Formula & Space group & System & Functional & Remark & Result \\
\hline
MnCu$_5$Ge$_2$ & Amm2 & - & SevenNet-0 (machine-learned potential) & not the ground state & enthalpy of formation 0.00 eV atom⁻¹ \\
CrIn$_2$SbO$_8$ & Cmmm & S$_{\mathrm{O}}$ (next to 1 Cr), 1 out of 16 & HSE12 & doubtful: the cells may differ in a second way, such as a distortion that only some of them made, so their differences needn't come from the stated change & calculated maximum gap around the Fermi energy 1.544 eV; calculated energy separation between the highest filled and lowest empty states 1.544 eV \\
Cd2Zn4S2TeSe3 & C2 & - & hybrid DFT (HSE06) & - & calculated band gap E$_g$ 1.01 eV \\
titanite-type CaGe$_2$O$_5$ & C2/c & As$_{\mathrm{Ge}}$ (6-fold site), 1 out of 8 & DFT (r2SCAN) & - & substitutional energy 3.24 eV \\
platinum (Pt) & - & Bi$_{\mathrm{Pt}}$, 1 out of 27 & DFT-PBEsol & doubtful & substitutional energy 0.36 eV \\
Sc$_2$Rh$_5$P$_2$ & P4/mmm & neutral Rh$_{\mathrm{i}}$, supercell size: 36 atoms & hybrid DFT (HSE06) & - & density of electronic states g(E) within roughly 0.4 eV on either side of the Fermi level 0.303 states/eV per atom \\
MnSbSe$_2$Br(010) surface & Pnma & 7.9 Å thick & r²SCAN+rVV10 & not the ground state; doubtful: it includes the strain energy of another functional's geometry & surface energy 0.47 J/m^2 \\
Ga2SSeTe & Cc & Br substituting for Se, 1 in 6 & revTPSS & doubtful: it includes the strain energy of another functional's geometry & substitutional energy 1.27 eV \\
Ti3Ir2Sn3 & P-62m & Nb substituting for Ti, 1 in 9 & hybrid DFT (HSE06) & - & density of electronic states g(E) within roughly 0.4 eV on either side of the Fermi level 0.521 states/eV per atom \\
tantalum phosphide (TaP) & I4$_1$md & Mo$_{\mathrm{Ta}}$, 1 out of 18 & r²SCAN+rVV10+SOC & - & substitutional energy 0.81 eV \\
post-perovskite sodium zinc fluoride & - & neutral Va$_{\mathrm{F}}$ (site 2 of 2), relative to the pure elements, supercell of 30 atoms & r²SCAN+rVV10 & doubtful: it includes the strain energy of another functional's geometry & ΔE$_f$ 5.98 eV \\
In3GaN4 & I-42m & neutral Ga interstitial, 32-atom cell, from the pure elements & PET-OMat-S (machine-learned potential) & - & ΔE$_f$ 4.87 eV \\